Computed values

Calculations on ZnTe (F-43m) (+2.4% uniaxial strain along [110], other dimensions held) with DFT-PBEsol yield an energy relative to the unstrained structure of 3.382 meV/atom and an axial stress under uniaxial loading (tensile positive) of 2.019 GPa.
With revTPSS, we obtain for TaP (tantalum phosphide) (I41md) (-3.6% uniaxial strain along [001], other dimensions held) an energy relative to the unstrained structure of 20.59 meV/atom and an axial stress under uniaxial loading (tensile positive) of -12.27 GPa.
Calculations on ordered HgSe0.4Te0.6 (R3m) (+1.5% uniaxial strain along [1-100], other dimensions held) with DFT-HSE06 yield an energy relative to the unstrained structure of 1.549 meV/atom and an axial stress under uniaxial loading (tensile positive) of 1.008 GPa.
Calculations on NbRhGe (F-43m) (+0.5% uniaxial strain along [110]) with DFT-r2SCAN yield an energy relative to the unstrained structure of 0.266 meV/atom and an axial stress under uniaxial loading (tensile positive) of 1.072 GPa.
Calculations on In2S3 (Imm2) (-1% uniaxial strain along [100]) with PBEsol+D3(BJ) yield an energy relative to the unstrained structure of 0.564 meV/atom and an axial stress under uniaxial loading (tensile positive) of -0.617 GPa.
Calculations on alpha-zinc pyrovanadate (+2.25% shear strain between [010] and [100]) with DFT-PBEsol yield an energy relative to the unstrained structure of 0.496 meV/atom and a shear stress component of 0.532 GPa.
Calculations on ordered Ga0.2Al0.8N (Immm) (+3% uniaxial strain along [010], other dimensions held) with DFT-r2SCAN yield an energy relative to the unstrained structure of 9.240 meV/atom and an axial stress under uniaxial loading (tensile positive) of 11.30 GPa.
Calculations on Ag2CdGeS4 (I-42m) (+2% uniaxial strain along [100], other dimensions held) with PBEsol+D3(BJ) yield an energy relative to the unstrained structure of 2.236 meV/atom and an axial stress under uniaxial loading (tensile positive) of 1.597 GPa.
Calculations on Mg5ZnS2Te4 (P3m1) (-1.2% biaxial strain in the (0001) plane) with AM05 yield an energy relative to the unstrained structure of 1.680 meV/atom and a mean in-plane stress (negative in compression) of -0.955 GPa.
Calculations on ordered PbSe0.8Te0.2 (R-3m) (+2% biaxial strain in the (0001) plane) with DFT (LDA) yield an energy relative to the unstrained structure of 5.111 meV/atom and a mean in-plane stress (negative in compression) of 1.430 GPa.
Calculations on Ba2GaNbO6 (Fm-3m) (+3% biaxial strain in the (111) plane, other dimensions held) with DFT-PBEsol yield an energy relative to the unstrained structure of 27.18 meV/atom and a mean in-plane stress (negative in compression) of 10.45 GPa.
With DFT-r2SCAN, we obtain for CuPt-ordered Ga0.5Al0.5As (+0.75% biaxial strain in the (0001) plane) an energy relative to the unstrained structure of 1.294 meV/atom and a mean in-plane stress (negative in compression) of 1.260 GPa.